According to HSE, NaAg$_3$O$_2$ in Ibam has a computed least direct gap of 1.78 eV and a computed band gap with spin-orbit coupling of 1.75 eV.
According to r2SCAN+U, CaEu2Cu2O6 in C2/c has an interband ε2 (0.5 eV) of 13, an interband ε2 (0.75 eV) of 4.5, an interband ε2 (1 eV) of 3.6, an interband ε2 (1.25 eV) of 2.0, an interband ε2 (1.5 eV) of 0.70 and an interband ε2 (2 eV) of 0.38.
According to r2SCAN+rVV10, UCu2Ba2Se6 in C2/m has a nearest neighbours (Cu–Se) of 2.29 Å, a nearest neighbours (U–Se) of 2.65 Å and a nearest neighbours (Ba–Se) of 3.25 Å.
At the r²SCAN level, In$_6$Ga$_2$Bi in C2/m shows a quadrupole coupling size (Bi) of 307 MHz and a highest NQR line (Bi) of 47.8 MHz.
According to r²SCAN, Sr$_2$YRh$_4$Sn$_3$ in P$\bar{4}$m2 has a unscreened plasma energy of free electrons of 2.85 eV, a least unscreened plasma energy over polarisations of 2.16 eV, a lowest plasmon of 12.85 eV, a sunlight absorbed by an opaque piece of 47 %, a daylight through a 10 nm film of 28 % and a width of hyperbolic range of 0.00 eV.
According to r2SCAN+rVV10, Hf$_2$PS$_2$ in R$\bar{3}$m has a states at the Fermi level of 0.27 per eV per atom.
According to r²SCAN, ScPd$_3$Au$_3$ in R$\bar{3}$ has a states at Fermi level with spin-orbit coupling of 0.48 per eV per atom.
According to r2SCAN+U, CaLaCrTiO$_6$ in Pc has an electron mass (along b) of 0.78 m_e, an electron mass (along a) of 1.0 m_e and an electron mass (normal to the ab plane) of 15 m_e.